| Crystal | Symmetry | System | Theory | Lattice constant a [Å] | Lattice constant b [Å] | Lattice constant c [Å] | Density [g/cm³] | Mean distance to the nearest neighbour [Å] | Shortest distance from Ge to its first shell of neighbours [Å] |
|---|---|---|---|---|---|---|---|---|---|
| Ti₄Zr₂GeAs₂ | Amm2 | +3% biaxial strain in the (001) plane | r²SCAN | 3.805 | 12.67 | 6.861 | 5.989 | 2.677 | 2.537 |